Simulation summary

We ran r2SCAN+rVV10 on silver at the copper position (AgCu) in ScPd2Cu (P4/mmm) (on 1 of 8 sublattice sites) and found that its substitution energy is 0.2 eV.

We ran rev-vdW-DF2 on Zn substituting for Ga (site 3 of 6) in Ga6TeSe2S3 (P3m1) (1 in 18) and found that its substitution energy is 0.4 eV.

We ran HSE06 on aluminum at the gallium position (AlGa) (next to 6 Ga, 3 Rh, 4 Ru and 1 Sc) in ScRu2RhGa4 (R-3m) (on 1 of 16 sublattice sites) (remark: doubtful: it includes the strain energy of another functional's geometry) and found that its substitution energy is -0.7 eV.

When Mo substituting for Nb in NbMnPd2 (P4/mmm) (1 in 8) is calculated with PBEsol (remark: doubtful), the substitution energy is 1.0 eV.